We ran HSE06 on r2SCAN geometries on an O atom (bonded to 1 Ga and 3 Zn; 2.92 Å from the defect) at an O vacancy holding one H (charge -1; as H on metal; the missing O was bonded to 1 Ga and 3 Zn; nearest metals Ga at 1.8 Å, Zn at 2.6 Å, Zn at 2.6 Å, Zn at 2.7 Å and Ga at 2.8 Å) in amorphous oxide of Ga and Zn in the atomic ratio 1:1 (remark: such values missed their lab check; a learned potential made the glass; metals trap two of the electrons; includes a lasting rearrangement of the glass) and found that its NQCC C_Q for ¹⁷O is 3.77 MHz.
When an O atom (bonded to 2 In and 2 Zn; 3.11 Å from the defect) at interstitial H (charge -1; as H on metal; nearest metals In at 1.9 Å, In at 2.1 Å, Ga at 2.3 Å, Ga at 2.6 Å and In at 2.8 Å) in amorphous In-Ga-Zn oxide (In:Ga:Zn = 10:1:1) is calculated with LAK on r2SCAN geometries (remark: such values missed their lab check; a learned potential made the glass; usually not the lowest form at this charge; the sign means little, as η is near 1), the NQCC C_Q for ¹⁷O is -2.74 MHz.
When interstitial Cl at the 1/2⟨110⟩ edge dislocation in Ag (Fm-3m) (Burgers vector 1/2⟨110⟩, line along ⟨112⟩, glide plane (111), one defect per 9.9 Å of line) is calculated with r2SCAN on PBEsol geometries (remark: this method missed its lab check), the Eb to the dislocation, positive if attractive is 1.57 eV.
When Na_i in amorphous Ta4N (relaxation started from the biggest holes in the network, averaged over sites) is calculated with PBEsol on r2SCAN geometries (remark: the same calculation in r2SCAN missed its lab check; a learned potential made the glass; single hops understate the barrier to diffusion), the minimum single-hop barrier is 2.00 eV and the E_sol at the TS of the minimum-barrier hop (vs. bulk Na) is 4.54 eV.
When Ge3N4 (#176) (β-Si3N4 structure, uniaxial tensile stress along [2-1-10]) is calculated with DFT (PBEsol), the Cauchy stress at 1% tensile strain is 2.10 GPa, the Cauchy stress at 2.5% tensile strain is 5.44 GPa, the Cauchy stress at 5% tensile strain is 11.0 GPa, the Cauchy stress at 7.5% tensile strain is 16.7 GPa, the Cauchy stress at 10% tensile strain is 22.1 GPa and the Cauchy stress at 12.5% tensile strain is 27.1 GPa.
We ran HSE06 hybrid DFT on V_O–Cl complex near the a-HfO2/a-SiO2 interface (in the amorphous HfO2, 2.7 Å away from interface 1) (remark: one site in one model; this method missed its lab check) and found that its isotropic HFCC (17O) of the atom with the largest spin population, charge state +2 is -51.9 MHz.
When a C-for-Al substitution (C_Al) in AlN (aluminum nitride) (spin magnetic moments of 1 and 0 μB in charge states -2 and -3, respectively, metastable in charge state -3) is calculated with r2SCAN meta-GGA (remark: it has rearranged away from the named sites; one charge is never the lowest (negative U)), the total mass-weighted distortion ΔQ (-2/-3) is 6.52 amu^½ Å and the largest shift in atomic position between the relaxed -2 and -3 charge states is 1.36 Å.
When a primary knock-on aluminum atom in AlSb (aluminum antimonide) (#216) (E_PKA = 24.8 eV, single run, coordination 4 Sb, 144-atom box, 0 K, recoil angle ≈3° to [-1-1-1] and 68° to a PKA-to-neighbor bond vector, impact parameter b = 2.3 Å for Sb 4.6 Å ahead) is calculated with PBEsol on r2SCAN geometries (remark: not checked against measurements; may depend on the cell's size, as an interstitial ended nearer an image of its vacancy; run without spin, though a magnetic state lies lower), the stored energy of the relaxed damage is 3.80 eV.
When the cleavage of the Si–N bond of SiF2-NH in cyclic SiF2NH(SiH2NH), a cluster model for silicon nitride, by aqueous HF2⁻ (3 added explicit waters, c(etchant) = 1 mol/L, along the associative path) is calculated with ωB97M-V/C-PCM//B3LYP-D4 (remark: this method missed its lab check), the Gibbs free energy of the reactant complex relative to the separated reactants at 25 °C is 31.7 kJ/mol, the ΔG(INT1, adduct) at 25 °C relative to separated reactants is -5.9 kJ/mol, the relative Gibbs energy of TS2 (2 H transfers, 25 °C, separated reactants = 0) is -8.8 kJ/mol, the second-intermediate free energy referenced to the free reactants (adduct, 25 °C) is -55.2 kJ/mol, the Gibbs energy of the third reaction intermediate (adduct) minus the summed Gibbs energies of the individual reactants at 25 °C is -56.6 kJ/mol and the Gibbs free energy of TS3 (Si-N bond cleavage) relative to the separated reactants at 25 °C is -56.3 kJ/mol.
When a C-for-Si substitution (C_Si) in beta-Si3N4 (net magnetization 0 μB (q = 0), 1 μB (q = -1)) is calculated with HSE06 hybrid DFT (remark: one charge is never the lowest (negative U); the carrier changes its orbital on the way; from an extrapolated curve; such barriers missed their lab check, and real ones can be far lower), the ΔEb for electron capture, q = 0 (classical, from potential energy curves along the configuration coordinate) is 0.12 eV, the Marcus activation energy for electron capture by the defect in charge state 0 is 0.03 eV and the hole capture barrier from Marcus theory (initial charge state -1) is 0.71 eV.
When tin at the (21-31) twin interface in hexagonal close-packed ruthenium (dopant on Ru site, 1.07 dopant atoms/nm²) is calculated with LAK + Landauer transport (remark: the same calculation in r2SCAN missed its lab check on pure metals' clean boundaries; may not be converged), the ΔRA relative to the clean boundary is 0.030 fΩ m², the resistance–area product (RA) is 0.809 fΩ m², the electron reflection coefficient R (mean) is 55.1 % and the Landauer conductance per unit area is 0.6818 ×10¹⁵ S/m².
We ran HSE06-D3(BJ)//r2SCAN+rVV10 with a ωB97M-V cluster correction on the reaction O-H* + O-Nb(OEt)4* → (O)2Nb(OEt)3* + EtOH (later ligand exchange; following O-H* + Nb(OEt)5 → O-Nb(OEt)4* + EtOH; the grafted Nb is bonded to one O and one OH of the surface) on OH-terminated amorphous SiO2 (4.1 OH nm⁻²) (lateral cell size 1.45 nm²) (remark: r2SCAN+rVV10 missed its lab check on barriers; one patch of a glass that a learned potential made) and found that its barrier height ΔE‡ is 0.41 eV, its Ea,rev (from adsorbed products) is 1.02 eV and its overall activation energy (maximum energy increase from any state to any later state, including desorption) is 1.42 eV.
When N_O defect near the interface between amorphous SiO2 and the amorphous InGaZnO4 beneath it (5.5 Å into the amorphous SiO2 from interface 1, at a site bonded to 2 Si, Fermi level at the VBM of amorphous InGaZnO4, against N2 molecules and O2 molecules) is calculated with HSE06 hybrid DFT (remark: one site in one model; includes a wider rearrangement of the stack; not converged with the cell's size; an unsure charge correction; not checked against measurements), the defect formation energy E_f for q = +5 is 0.94 eV, the defect formation energy E_f for q = +4 is 1.33 eV and the defect formation energy E_f for q = +3 is 1.57 eV.
When the reaction O-H* + O-Ta(NMe2)4* → (O)2Ta(NMe2)3* + HNMe2 (later ligand exchange; following O-H* + Ta(NMe2)5 → O-Ta(NMe2)4* + HNMe2; the grafted Ta is bonded to one O of the surface) on Si(100)-2×1 surface with one OH and one H per dimer and all OH groups aligned on one side of the row (lateral cell size 1.18 nm²) is calculated with r2SCAN+rVV10 (remark: its k-points omit Γ, so the gap may be too wide; may be largely strain), the calculated thin-slab band gap with surface states for the product surface after any gaseous product has desorbed is 1.53 eV.
We ran r2SCAN meta-GGA on an O atom (bonded to 1 In and 2 Ga; 2.56 Å from the defect) at an O vacancy (charge 0; the missing O was bonded to 1 In and 2 Ga; nearest metals Ga at 1.3 Å, Ga at 1.4 Å, In at 2.6 Å, Ga at 3.3 Å and In at 3.7 Å) in amorphous oxide of In and Ga in the atomic ratio 1:5 (remark: such values missed their lab check; a learned potential made the glass) and found that its NQCC C_Q for ¹⁷O is 5.85 MHz and its EFG asymmetry parameter η is 0.79.
We ran G0W0@ωB97X-D3(BJ)//ωB97X-D3(BJ) on gaseous ZnH(OSiMe3) (name: hydrido(trimethylsiloxo)zinc) (remark: not checked against measurements) and found that its binding energy of occupied level 14, counted from the highest, with levels of like energy grouped is 22.7 eV and its binding energy of occupied level 15, counted from the highest, with levels of like energy grouped is 28.9 eV.